Relaxed structures from a DFT study of the aqueous cleavage of the Ti-O bond of Ti(OH)2F-OTi(OH)3 (a cluster model of TiO2) by HF with H3O⁺; 3 further explicit waters, its parts already together

They can include metastable forms and fragments. Learned potentials proposed many of the starting structures.

An intermediate (2 F, 15 H, 10 O and 2 Ti atoms, charge +1, singlet), relaxed in B3LYP-D4 in a continuum of water:
29
pbc="F F F"
O 2.94 -0.584 0.782
Ti -0.832 0.775 -0.428
O -1.276 0.575 1.371
O -0.012 2.423 -0.422
O 0.589 -0.275 -0.489
Ti 1.328 -1.875 0.148
O 0.503 -1.262 2.074
O -1.988 -0.983 -0.919
F 2.264 -2.276 -1.364
F 2.177 -3.129 1.212
O -1.003 0.975 -2.595
O -0.208 -2.855 -0.195
O 2.444 2.029 0.845
O -2.803 1.731 -0.659
H -0.449 -3.661 0.29
H -1.511 1.333 1.928
H 3.131 2.55 0.403
H 0.132 -1.98 2.61
H -2.881 -1.059 -0.549
H -3.521 1.424 -0.081
H -1.135 0.156 -3.1
H -1.483 -1.801 -0.654
H -0.283 1.456 -3.034
H -0.486 3.269 -0.385
H -3.176 1.777 -1.554
H 2.758 0.403 0.804
H 3.391 -0.808 1.611
H -0.216 -0.577 1.976
H 1.606 2.251 0.376

The products' complex (2 F, 15 H, 10 O and 2 Ti atoms, charge +1, singlet), relaxed in B3LYP-D4 in a continuum of water:
29
pbc="F F F"
O 0.237 -3.486 -0.937
Ti 0.102 -1.348 -1.642
O -0.797 -1.933 -3.113
O -1.242 -1.188 -0.352
O 0.331 0.378 -2.011
Ti 0.288 2.035 1.463
O 1.291 0.713 1.549
O -0.481 2.029 3.495
F 1.324 3.442 2.063
F 0.363 2.454 -0.369
O 1.905 -2.069 -2.661
O -1.513 3.676 1.359
O 1.615 -1.246 -0.132
O -1.454 0.901 1.173
H 0.653 -4.101 -1.563
H -0.946 -2.862 -3.351
H -1.896 -1.889 -0.204
H 0.385 1.172 -1.423
H -0.915 1.213 3.795
H -1.399 0.078 0.588
H -1.355 4.387 0.717
H 0.151 2.271 4.193
H 1.911 -1.991 -3.629
H -1.685 4.129 2.199
H 2.751 -1.708 -2.348
H 1.72 -2.066 0.377
H 1.504 -0.499 0.538
H -0.607 -3.894 -0.686
H -2.242 1.403 0.911

The products' complex (2 F, 15 H, 10 O and 2 Ti atoms, charge +1, singlet), relaxed in B3LYP-D4 in a continuum of water:
29
pbc="F F F"
O -0.475 -3.262 1.449
Ti -0.351 -1.072 1.325
O -0.969 -1.265 3.336
O 1.727 -1.754 2.416
O -1.828 -0.734 0.676
Ti -0.819 1.518 -2.39
O -0.208 2.327 -0.485
O -2.069 0.471 -1.678
F -1.676 3.166 -2.472
F -1.109 1.188 -4.167
O 0.976 2.889 -3.178
O 0.652 0.334 -2.14
O 0.625 -1.55 -0.426
O 0.365 0.66 1.46
H -1.102 -3.615 2.102
H -1.727 -0.737 3.64
H 1.972 -2.68 2.261
H -2.034 0.015 -0.79
H -0.796 3.008 -0.122
H 0.018 1.699 0.268
H 1.625 3.094 -2.486
H 2.518 -1.238 2.195
H 0.646 3.753 -3.475
H -0.292 -1.217 4.032
H 0.648 -0.804 -1.136
H 1.531 -1.886 -0.334
H -0.672 -3.718 0.614
H 1.563 0.627 -2.296
H 1.266 0.784 1.799

The reactants' complex (2 F, 15 H, 10 O and 2 Ti atoms, charge +1, singlet), relaxed in B3LYP-D4 in a continuum of water:
29
pbc="F F F"
O -0.804 -0.577 3.308
Ti 0.676 0.186 2.53
O 2.103 -0.038 3.594
O 0.368 1.99 2.281
O 0.898 -0.533 0.895
Ti 0.421 -1.449 -0.59
O -0.568 0.268 -1.205
O 0.824 -1.473 -2.642
F 1.782 -2.667 -0.578
F 2.728 2.652 -1.142
O -0.976 0.029 -3.889
O -0.986 -2.415 -0.221
O -2.55 -1.966 1.759
O 0.391 2.579 -0.309
H -0.861 -0.777 4.257
H 2.958 -0.461 3.409
H 0.666 2.672 2.905
H -0.858 0.356 -2.144
H 0.214 -1.018 -3.284
H 0.365 2.468 0.684
H -0.709 0.709 -4.529
H 1.163 -2.286 -3.051
H -1.786 -0.369 -4.248
H -1.651 -2.246 0.546
H 1.803 2.641 -0.806
H -1.972 -1.435 2.365
H -3.282 -1.376 1.519
H -0.233 1.159 -0.898
H -0.124 3.376 -0.516

The reactants' complex (2 F, 15 H, 10 O and 2 Ti atoms, charge +1, singlet), relaxed in B3LYP-D4 in a continuum of water:
29
pbc="F F F"
O 1.775 0.12 1.907
Ti -0.031 0.338 1.71
O -1.936 1.304 1.374
O -0.667 -0.475 3.201
O -0.443 -0.917 0.45
Ti -0.468 -1.451 -1.266
O 0.206 -2.252 -3.192
O 1.212 -0.183 -1.729
F -1.541 -2.923 -1.239
F -1.747 2.125 -1.025
O 0.474 1.717 0.053
O -1.546 -0.23 -1.979
O 0.161 2.194 2.866
O 1.197 -2.819 -0.65
H 2.417 0.409 1.239
H -2.043 1.657 0.438
H -0.698 -0.08 4.087
H 0.553 -1.618 -3.842
H 1.15 0.619 -1.151
H 1.803 -3.14 -1.337
H -0.35 2.02 -0.457
H 2.09 -0.566 -1.567
H 0.987 2.508 0.284
H -1.669 0.72 -1.654
H -0.534 2.858 2.723
H -2.696 0.725 1.547
H 1.008 2.665 2.803
H -0.42 -2.819 -3.672
H 1.756 -2.505 0.079

The reactants' complex (2 F, 15 H, 10 O and 2 Ti atoms, charge +1, singlet), relaxed in B3LYP-D4 in a continuum of water:
29
pbc="F F F"
O 3.008 1.05 1.933
Ti 1.492 0.858 1.364
O 0.005 1.944 2.269
O -1.521 -0.904 0.282
O 1.358 -0.4 -0.051
Ti 0.298 -1.648 -0.674
O -0.349 -0.333 -2.176
O 0.812 -0.71 2.631
F 0.319 -2.719 0.862
F -1.965 1.564 0.846
O 1.507 2.431 -0.01
O -1.275 -2.973 -1.496
O -0.739 2.138 -1.336
O 1.383 -2.631 -1.766
H -2.198 -2.672 -1.482
H -0.879 1.846 1.729
H -1.689 0.067 0.482
H -1.093 -0.617 -2.731
H 1.308 -0.888 3.447
H -1.759 -1.387 1.088
H 0.705 2.436 -0.616
H 0.656 -1.574 2.185
H 2.297 2.519 -0.568
H -1.128 -3.375 -2.368
H -1.326 2.018 -0.533
H 0.15 2.889 2.436
H -1.153 2.806 -1.903
H -0.522 0.623 -1.916
H 2.301 -2.358 -1.928

The reactants' complex (2 F, 15 H, 10 O and 2 Ti atoms, charge +1, singlet), relaxed in B3LYP-D4 in a continuum of water:
29
pbc="F F F"
O 1.751 -0.444 2.472
Ti 0.197 0.278 1.898
O -1.271 1.698 1.198
O -0.934 -0.215 3.216
O -0.333 -0.886 0.553
Ti -0.351 -1.728 -1
O 0.076 -2.416 -3.07
O 1.625 -0.861 -1.344
F 0.482 -3.302 -0.584
F -0.462 2.252 -1.149
O 1.342 1.283 0.297
O -2.067 -2.336 -1.109
O 0.758 2.094 2.967
O -0.906 -0.024 -2.13
H 2.635 -0.378 2.079
H -1.111 1.997 0.252
H -1.903 -0.16 3.233
H -0.436 -2.008 -3.787
H 1.743 -0.034 -0.818
H -1.824 -0.031 -2.442
H 0.742 1.786 -0.346
H 1.88 -0.659 -2.258
H 2.045 1.889 0.581
H -2.817 -1.902 -0.672
H 0.31 2.911 2.69
H -2.181 1.362 1.238
H 1.706 2.303 3.012
H 0.032 -3.375 -3.22
H -0.728 0.906 -1.759

An intermediate (2 F, 15 H, 10 O and 2 Ti atoms, charge +1, singlet), relaxed in B3LYP-D4 in a continuum of water:
29
pbc="F F F"
O 1.148 -2.076 -0.931
Ti -0.46 -1.171 -1.066
O -2.053 0.282 -1.43
O -1.111 -1.557 0.625
O 0.426 0.573 -0.386
Ti 0.084 1.98 0.976
O 1.993 1.312 1.674
O -0.612 0.407 2.272
F 0.124 3.004 2.486
F 0.841 3.241 -0.084
O 2.6 -1.215 1.27
O -1.672 2.159 0.493
O -1.439 -2.293 -2.098
O 0.285 -0.316 -2.985
H 1.728 -2.2 -1.7
H -2.949 -0.089 -1.419
H -1.918 -2.08 0.757
H 1.349 0.577 -0.692
H -0.844 -0.415 1.744
H 2.246 1.566 2.576
H -2.048 1.025 -0.774
H 0.021 0.128 2.952
H 2.091 -1.553 0.494
H -2.41 2.108 1.125
H 2.335 -1.782 2.011
H -2.182 -2.105 -2.693
H 0.47 0.637 -2.993
H 2.231 0.337 1.556
H -0.276 -0.484 -3.76
